Calculated properties

Compound & System & Method & Largest Cl-Ge-Cl angle [degrees] \\
\hline
gaseous Ge(CH2SiMe3)Cl3⁻ & doublet, anion of: trichloro(trimethylsilylmethyl)germane & ωB97X-D3(BJ) & 151 \\